{"formula": "Ni4ZnO5", "sg": "C2/m", "case": "(100)-oriented surface, 4.3 Å thick layer", "xc": "PBEsol", "remark": "not the ground state", "E_surf [J/m^2]": 1.01}
{"formula": "Ti6WIr5", "sg": "Cmmm", "case": "(010)-oriented surface, 6.4 Å thick layer", "xc": "PBEsol", "E_surf [J/m^2]": 2.28}
{"formula": "Ra2ZrO4", "sg": "I4/mmm", "case": "(001) surface, 13.8 Å film", "xc": "PET-MAD-S 1.6 (machine-learned potential)", "E_surf [J/m^2]": 0.38}
{"formula": "Zr2CoGa", "sg": "P21/m", "case": "(010)-oriented surface, 3.7 Å thick layer", "xc": "r2SCAN+rVV10", "E_surf [J/m^2]": 2.00}
{"formula": "In2AlF6", "sg": "C2/m", "case": "(010)-oriented surface, 3.6 Å thick layer", "xc": "SG4", "remark": "doubtful: it includes the strain energy of another functional's geometry", "E_surf [J/m^2]": 0.21}
{"formula": "HfZrCu6", "sg": "R-3", "case": "(11-20)-oriented surface, 11.1 Å thick layer", "xc": "MACE-MPA-0 (machine-learned potential)", "E_surf [J/m^2]": 1.53}
{"formula": "Mg4In3", "sg": "P63/m", "case": "(0001)-oriented surface, 5.3 Å thick layer", "xc": "PBEsol", "E_surf [J/m^2]": 0.56}
{"formula": "TiCo3Al2", "sg": "P4/mmm", "case": "(110)-oriented surface, 4.1 Å thick layer", "xc": "LDA", "remark": "doubtful: it includes the strain energy of another functional's geometry", "E_surf [J/m^2]": 2.52}
{"formula": "SnPtGe", "sg": "F-43m", "case": "(110)-oriented surface, 11.0 Å thick layer", "xc": "HISS", "remark": "doubtful: it includes the strain energy of another functional's geometry", "E_surf [J/m^2]": 0.78}
{"formula": "HfZrCoSi2", "sg": "C2/m", "case": "(010)-oriented surface, 5.8 Å thick layer", "xc": "PET-OMat-S (machine-learned potential)", "E_surf [J/m^2]": 2.25}
{"formula": "Cu3In", "sg": "P63/mmc", "case": "(0001)-oriented surface, 4.3 Å thick layer", "xc": "HSE06", "remark": "doubtful: it includes the strain energy of another functional's geometry", "E_surf [J/m^2]": 0.91}
{"formula": "RbAuSe", "sg": "Cmcm", "case": "(100)-oriented surface, 10.1 Å thick layer", "xc": "PBEsol", "E_surf [J/m^2]": 0.18}
{"formula": "ZnVO3", "sg": "P-1", "case": "(001)-oriented surface, 5.0 Å thick layer", "xc": "MS1", "remark": "doubtful: it includes the strain energy of another functional's geometry", "E_surf [J/m^2]": 0.49}
{"formula": "CoNi2Zn", "sg": "I4/mmm", "case": "(100) surface, 7.1 Å film", "xc": "PBEsol", "E_surf [J/m^2]": 2.29}
{"formula": "Sc2AsSe", "sg": "R-3m", "case": "(11-20)-oriented surface, 5.7 Å thick layer", "xc": "r2SCAN+SOC", "remark": "doubtful: it includes the strain energy of another functional's geometry", "E_surf [J/m^2]": 1.27}
{"formula": "Hf4NiAl", "sg": "P4/mcc", "case": "(101) surface, 4.1 Å film", "xc": "r2SCAN+rVV10", "remark": "doubtful: it includes the strain energy of another functional's geometry", "E_surf [J/m^2]": 2.16}